DFT results

the reaction Mo(N(CH3)2)4* + H* → Mo(N(CH3)2)3* + HN(CH3)2* on Si-terminated tetragonal MoSi2(112) was studied in r²SCAN+rVV10//rev-vdW-DF2 (remark: the same calculation in rev-vdW-DF2 missed its lab check; the surface itself rearranges; the barrier may be far too high, as the path may not begin at the reactant's lowest pose; only an estimate, as no saddle converged; further bonds break past the saddle), where its ΔE‡ from the separately adsorbed reactants equals 1.78 eV.